Simulation summary

crystal & symmetry & system & functional & result \\
\hline
ordered K0.5Na0.5I & R-3m, no. 166 & +3% biaxial strain parallel to (0001) & PBEsol & strain energy 3.640 meV atom⁻¹; mean in-plane stress σ∥ (positive = tensile) 0.547 GPa \\
TiSi & Cmmm, no. 65 & -4.5% biaxial strain parallel to (001) & PET-OMAD-S (machine-learned potential) & strain energy 47.01 meV atom⁻¹; mean in-plane stress σ∥ (positive = tensile) -11.85 GPa \\
Zr3GeO8 & Immm, no. 71 & uniaxial ε_[010] = +2%, ε⊥ = 0 & rigid-ion Morse (force field) & strain energy 7.467 meV atom⁻¹; σ_uniaxial (tensile > 0) 9.699 GPa \\
BaCaSb4O12 & P-31m & +1.6% biaxial strain in the (0001) plane, other dimensions held & MACE-MPA-0+D3(BJ) (machine-learned potential) & strain energy 7.573 meV atom⁻¹; mean in-plane stress σ∥ (positive = tensile) 4.982 GPa \\
AlGaO3 & R3c, no. 161 & +0.5% uniaxial strain parallel to [0001] & MACE-MPA-0+D3(BJ) (machine-learned potential) & strain energy 0.224 meV atom⁻¹; σ_uniaxial (tensile > 0) 1.567 GPa \\
K2NiF4 & I4/mmm & +2.25% shear strain between [100] and [001] & SevenNet-l3i5 (machine-learned potential) & strain energy 0.409 meV atom⁻¹; τ 0.375 GPa \\
InGa2AlO6 & R3, no. 146 & uniaxial ε_[1-100] = +1%, ε⊥ = 0 & r2SCAN & strain energy 1.171 meV atom⁻¹; σ_uniaxial (tensile > 0) 3.908 GPa \\
Cd2ZnCl6 & P-3m1, no. 164 & +4.5% uniaxial strain parallel to [11-20] & PET-MAD-S 1.6+D3(BJ) (machine-learned potential) & strain energy 5.652 meV atom⁻¹; σ_uniaxial (tensile > 0) 1.622 GPa \\
Mg2SnGeO6 & R3, no. 146 & -0.8% uniaxial strain parallel to [1-100] & PBEsol & strain energy 0.597 meV atom⁻¹; σ_uniaxial (tensile > 0) -2.049 GPa \\
La2PbHfO6 & R-3, no. 148 & +1.5% biaxial strain parallel to (0001) & PET-MAD-S 1.6 (machine-learned potential) & strain energy 5.967 meV atom⁻¹; mean in-plane stress σ∥ (positive = tensile) 3.902 GPa \\
ordered Si0.5Ge0.4Sn0.1 & R3m, no. 160 & +1.6% biaxial strain parallel to (0001) & GFN1-xTB (tight binding) & strain energy 5.038 meV atom⁻¹; mean in-plane stress σ∥ (positive = tensile) 2.095 GPa \\
BiSb3S6 & - & ultrathin sheet, uniaxial strain εyy = +0.5%, y in-plane and ⊥ shortest lattice vector & PET-MAD-S 1.6 (machine-learned potential) & strain energy 0.034 meV atom⁻¹; 2D uniaxial stress σ (positive in tension) 0.065 N/m \\
Sn2AsBr & Amm2, no. 38 & uniaxial ε_[100] = +3%, ε⊥ = 0 & LDA & strain energy 4.494 meV atom⁻¹; σ_uniaxial (tensile > 0) 1.948 GPa \\
BN & Fmm2 & -1% uniaxial strain along [010] & rev-vdW-DF2 & strain energy 0.187 meV atom⁻¹; σ_uniaxial (tensile > 0) -0.381 GPa \\
CoNi3 & Cmmm, no. 65 & +2% biaxial strain parallel to (001) & MEAM (force field) & strain energy 9.926 meV atom⁻¹; mean in-plane stress σ∥ (positive = tensile) 7.066 GPa \\
GdFeO3-type LaVO3 & - & -0.5% biaxial strain parallel to (001) & SevenNet-0 (machine-learned potential) & strain energy 0.315 meV atom⁻¹; mean in-plane stress σ∥ (positive = tensile) -0.762 GPa \\